## wurtzite Al0.75Sc0.25N with Y on 12.5% of the cation sites, stress-free, one quasi-random Al30Sc12Y6N48 cell
LDA results
static permittivity perpendicular to c (at fixed strain): 10.38
static permittivity along c (at fixed strain): 15.04

## wurtzite AlN with Sc on 45.8% of the cation sites, stress-free, one quasi-random Al26Sc22N48 cell
PBEsol results
static permittivity perpendicular to c (at fixed strain): 10.63
static permittivity along c (at fixed strain): 18.46

## wz-Al₀.₇₅Sc₀.₂₅N with Zr and compensating vacancies on 6.25% and 2.08% of the cation lattice sites, respectively, (0001) film, +1% biaxial strain, one Al₃₂Sc₁₂Zr₃N₄₈ SQS
PBEsol results
remark: not checked against measurements
static permittivity perpendicular to c (at fixed strain): 10.36
static permittivity along c (at fixed strain): 17.29

## Mg-doped wurtzite ZnO with Mg on 33.3% of cation sites, (0001) film, 0% biaxial strain, one Zn₃₂Mg₁₆O₄₈ SQS
r2SCAN+rVV10 results
remark: not checked against measurements
static permittivity perpendicular to c (at fixed strain): 7.26
static permittivity along c (at fixed strain): 8.22

## Y-doped wurtzite Al₀.₆₇Sc₀.₃₃N with Y on 16.7% of cation sites, (0001) film, +1% biaxial strain, one Al₂₄Sc₁₆Y₈N₄₈ SQS
r2SCAN results
remark: not checked against measurements
static permittivity perpendicular to c (at fixed strain): 10.85
static permittivity along c (at fixed strain): 16.85

## La-doped wurtzite AlN with La on 33.3% of cation sites, (0001) film, -3% biaxial strain, one Al₃₂La₁₆N₄₈ SQS
r2SCAN results
remark: not checked against measurements
static permittivity perpendicular to c (at fixed strain): 15.54
static permittivity along c (at fixed strain): 18.59

## AlN (wurtzite), O content 6.25% of anion sites, compensating cation vacancies 2.08% of cation sites, (0001)-oriented layer strained -3% along both in-plane axes, Al₄₇N₄₅O₃ cell
r2SCAN+rVV10 results
remark: not checked against measurements
static permittivity perpendicular to c (at fixed strain): 7.19
static permittivity along c (at fixed strain): 8.61

## wurtzite Al₀.₆₇Sc₀.₃₃N in which Zn replaces 4.17% of the cations and O replaces 4.17% of the anions, zero pressure, one Al₃₀Sc₁₆Zn₂N₄₆O₂ SQS
PBEsol results
static permittivity perpendicular to c (at fixed strain): 10.02
static permittivity along c (at fixed strain): 15.61

## Mg-doped wurtzite ZnO with Mg on 16.7% of cation sites, (0001) film, +2% biaxial strain, one Zn₄₀Mg₈O₄₈ SQS
r2SCAN+rVV10 results
remark: not checked against measurements
static permittivity perpendicular to c (at fixed strain): 8.24
static permittivity along c (at fixed strain): 9.45

## Yb-doped wurtzite GaN with Yb on 16.7% of cation sites, zero pressure, one Ga₄₀Yb₈N₄₈ SQS
LDA results
remark: not checked against measurements
static permittivity perpendicular to c (at fixed strain): 10.36
static permittivity along c (at fixed strain): 12.08

## Gd-doped wurtzite Al₀.₈₃Sc₀.₁₇N with Gd on 8.33% of cation sites, zero pressure, one Al₃₆Sc₈Gd₄N₄₈ SQS
PBEsol results
static permittivity perpendicular to c (at fixed strain): 9.93
static permittivity along c (at fixed strain): 13.01

## Dy-doped wurtzite AlN with Dy on 4.17% of cation sites, zero pressure, one Al₄₆Dy₂N₄₈ SQS
r2SCAN results
static permittivity perpendicular to c (at fixed strain): 8.13
static permittivity along c (at fixed strain): 9.63